DFT results

When Si₂H₆(ads) → 2 SiH₃(ads) on Mo(110) with 10.7 preadsorbed O atoms per nm² (1.12 nm² cell) is calculated with optB88-vdW//rev-vdW-DF2 (remark: not checked against measurements; the layer rearranges into a higher form than its reference, and a lower one may exist; an adsorbate has partly split; an adsorbed state may be short-lived; it may split as it lands; the layer has a lower arrangement that the search missed), the reaction energy E_rxn, non-interacting separate adsorbates is -1.20 eV.
When CaRh2Ge2 (I4/mmm) is calculated with RPBE (remark: not checked against measurements), the areal ballistic conductance for transport normal to the (001) plane is 0.467 ×10¹⁵ S/m², the areal ballistic conductance for transport normal to the (100) plane is 0.365 ×10¹⁵ S/m², the areal ballistic conductance for transport normal to the (110) plane is 0.368 ×10¹⁵ S/m², the areal ballistic conductance for transport normal to the (101) plane is 0.388 ×10¹⁵ S/m², the areal ballistic conductance for transport normal to the (111) plane is 0.375 ×10¹⁵ S/m² and the average Sharvin conductance per unit area over all plane orientations is 0.403 ×10¹⁵ S/m².
We ran ωB97M-V//ωB97X-D3(BJ) on gaseous ZrCl3(OMe) (name: trichloro(methoxo)zirconium) and found that its O 2p AO contribution to the ionized MO (vertical ionization) is 46 %, its Cl 3p AO contribution to the ionized MO (vertical ionization) is 37 %, its H 1s AO contribution to the ionized MO (vertical ionization) is 9 %, its C 2p AO contribution to the ionized MO (vertical ionization) is 6 % and its RMS radius of the orbital vacated by vertical ionization is 2.2 angstrom.
We ran r2SCAN+rVV10 on one Sn atom on freestanding single-layer h-BN with an isolated B monovacancy (where it lands, in a periodic sheet of 71 atoms) and found that its energy of the highest occupied state referenced to the atom-side vacuum level is -5.74 eV and its LUMO energy relative to the vacuum level on the atom's side is -4.63 eV.
We ran TASK on r2SCAN geometries on Ge-substituted 4H-SiC (P63mc, 6.25% of C atoms replaced, dopant density 3.0×10²¹ cm⁻³) (periodic array of neutral dopants, site beside 4 Si (hexagonal), at the undoped r2SCAN lattice, site symmetry 3m, no spin-orbit coupling) (remark: not checked against measurements; another form is close in energy, and other methods may prefer it; the valence band edge is ill-defined) and found that its calculated mean energy of the second-lowest impurity band in the gap (above the valence band edge) is 0.82 eV, its calculated bottom of the second-lowest impurity band in the gap (above the valence band edge) is -0.15 eV, its calculated top of the second-lowest impurity band in the gap (above the valence band edge) is 1.60 eV, its filling of the second-lowest impurity band in the gap is 100 %, its share on Ge of the second-lowest impurity band in the gap is 35 % and its share on Ge's neighbors of the second-lowest impurity band in the gap is 27 %.
We ran CCSD(T)//ωB97X-D3(BJ) on gaseous GeMe3(vinyl) (name: trimethyl(vinyl)germane) (remark: not checked against measurements) and found that its vertical IE is 9.76 eV and its adiabatic ionization energy (AIE) is 9.12 eV.
We ran r2SCAN+rVV10//rev-vdW-DF2 on CH₂CHCHCH₂ adlayer on the Ir(211) surface (1.09 nm² cell) (remark: a forced packing, past saturation) and found that its integral adsorption energy per adsorbate at 4.6 nm⁻² (negative if bound) is -1.93 eV and its integral adsorption energy per adsorbate at 5.5 nm⁻² (negative if bound) is -1.20 eV.
When a surface Hf atom (bonded to 6 O, and to F of the adsorbate; 1.9 Å below the adsorbate-free surface's top heavy atom) beside intact adsorbed hexafluorobutadiene on (1̄11)-oriented monoclinic HfO₂ after surface hydroxylation (2.3 × 10¹⁴ terminal and 2.3 × 10¹⁴ bridging OH groups/cm²) (coverage 0.76 per nm²) is calculated with r2SCAN+rVV10 (remark: a bond of the surface opens), the distance from Hf to its nearest bonded O neighbour is 1.99 angstrom, the distance from Hf to its farthest bonded O neighbor is 2.26 angstrom and the Hf(surface)-F(adsorbate) bond distance is 2.52 angstrom.